Al2Ga4Ca (Cmcm)
functional: r²SCAN
nearest neighbours (Ga–Ga): 2.45 Å
nearest neighbours (Ga–Al): 2.48 Å
nearest neighbours (Ca–Ga): 3.19 Å

Ca2Rb3Br3Cl4 (Immm)
functional: r2SCAN+rVV10
electron effective mass: 0.43 m_e

CuIn2AsS2 (I-4m2)
functional: r²SCAN
electrons per atom (filled shells, Cu 3d): 9.8
band centre from the Fermi level (filled shells, Cu 3d): -1.61 eV
electrons per atom (filled shells, In 5s): 1.0
band centre from the Fermi level (filled shells, In 5s): -6.72 eV
electrons per atom (filled shells, In 5p): 1.6
electrons per atom (filled shells, As 4s): 1.5

GaZn2Ca2 (C2/c)
functional: r²SCAN
reflectance (450 nm): 59 %
reflectance (550 nm): 65 %
reflectance (633 nm): 70 %
reflectance (650 nm): 70 %

Ti2NiPt2CuAl2 (P-4m2)
functional: r²SCAN
resistivity times mean free path along worst axis: 35.6 ×10⁻¹⁶ Ω m²

AlGa2Fe5 (I4/mmm)
functional: r²SCAN
site moments (Ga): -0.09 μB
site moments (Al): -0.09 μB

FeIn2S4 (Fd-3m)
functional: r²SCAN
formation energy: -0.69 eV/atom

Rh2LaB2C (I4/mmm)
functional: r²SCAN
mean Bader basin volume (La): 18.7 Å³
mean Bader basin volume (Rh): 16.5 Å³
mean Bader basin volume (B): 5.7 Å³
mean Bader basin volume (C): 14.6 Å³

C10H16O4 (P-1)
functional: r2SCAN+rVV10
electrons per atom (filled shells, C 2p): 2.8
band centre from the valence band top (filled shells, C 2p): -4.63 eV
electrons per atom (filled shells, H 1s): 0.7
band centre from the valence band top (filled shells, H 1s): -4.90 eV
electrons per atom (filled shells, O 2p): 4.7
band centre from the valence band top (filled shells, O 2p): -3.61 eV

Zn5Pt6Sc (Cmmm)
functional: r²SCAN
formation energy: -0.77 eV/atom

Al4Ni15Mg (P4/mmm)
functional: r²SCAN
volume: 11.1 Å³/atom

plutonium oxyfluoride (P4/nmm)
functional: r²SCAN
sizes of spin moments (with spin-orbit coupling, Pu): 4.21 μB

Zn5Lu2Ba3O11 (F-43m)
functional: r²SCAN
quadrupole coupling size (Lu): 14.1 MHz
highest NQR line (Lu): 3.03 MHz

In2Mg5 (Cmcm)
functional: r²SCAN
colour CIELAB (L*): 93
colour CIELAB (a*): 0.00
colour CIELAB (b*): -1
colour CIELAB (C*): 1

gadolinium tungstate (Pbcn)
functional: r2SCAN shifted to the HSE06 gap
onset of direct absorption at 1 per μm: 6.25 eV
calculated onset above band gap: 0.06 eV
onset of direct absorption at 10 per μm: 6.35 eV
direct absorption at 589 nm: 0.00 per μm
efficiency of an ideal solar cell 0.5 μm thick by direct absorption: 0.0 %

Au2Pd5La4 (P2/m)
functional: r²SCAN
elastic constant (C46): 1.8 GPa

GaNiTe2 (I-42d)
functional: HSE
sizes of the largest moments within atomic spheres (Ni): 0.91 μB

InZnCuTi (Pmmm)
functional: r²SCAN
interband ε2 (3 eV): 14
interband ε2 (5 eV): 11

CuLaBaSi3 (Fmmm)
functional: r²SCAN
volume: 23.3 Å³/atom

Sr2Pd4AgIn3 (P-4m2)
functional: r²SCAN
nearest neighbours (Pd–In): 2.63 Å
nearest neighbours (Pd–Ag): 2.73 Å
nearest neighbours (Sr–Pd): 3.50 Å

RbLiSnO2 (C2/m)
functional: HSE
calculated least direct gap: 3.34 eV
calculated band gap with spin-orbit coupling: 2.86 eV
calculated least direct gap with spin-orbit coupling: 3.34 eV

Al3PtBa (I4mm)
functional: r²SCAN
remark: metallic, and in good metals electrons carry most of the heat
bulk over shear modulus: 1.98
longitudinal sound speed: 4.46 km/s
transverse sound speed: 2.45 km/s
mean sound speed: 2.73 km/s
Debye temperature: 289 K
minimum lattice thermal conductivity: 0.66 W/(m K)

Zn2ScLa (P4/mmm)
functional: r²SCAN
electrons per atom (filled shells, La 5d): 2.7
band centre from the Fermi level (filled shells, La 5d): -1.52 eV
electrons per atom (filled shells, La 4f): 0.2
band centre from the Fermi level (filled shells, La 4f): -0.90 eV
electrons per atom (filled shells, Sc 3d): 2.1
band centre from the Fermi level (filled shells, Sc 3d): -1.48 eV

ordered W0.5Mo0.5B (I-4m2)
functional: r²SCAN
states at the Fermi level per eV per atom of its element (W 5d): 0.42
states at the Fermi level per eV per atom of its element (Mo 4d): 0.61
states at the Fermi level per eV per atom of its element (B 2p): 0.077